Simulation summary

Si self-diffusion in bulk diamond-cubic Si, charge 0
functional: PBEsol
remark: not checked against measurements; not relaxed in its magnetic state
migration barrier of the Si vacancy: 0.17 eV